First-principles data

compound; symmetry; method; result
Bi2MgS4; Fd-3m; r2SCAN shifted to the HSE06 gap + SOC; "long-wavelength refractive index 3.02; optical dielectric constant 9.14; refractive index n (λ = 589 nm) 3.66; energy at which direct absorption first reaches 1 per micrometre 2.30 eV; calculated absorption onset energy minus bandgap 0.57 eV; energy at which direct absorption first reaches 10 per micrometre 2.38 eV"
ZrP2S7; Fddd; r2SCAN+rVV10 shifted to the HSE06 gap; "long-wavelength refractive index 2.42; optical dielectric constant 5.85; refractive index n (λ = 589 nm) 2.58; Δn (long-wavelength limit) 0.185; 589 nm birefringence 0.232; energy at which direct absorption first reaches 1 per micrometre 2.62 eV"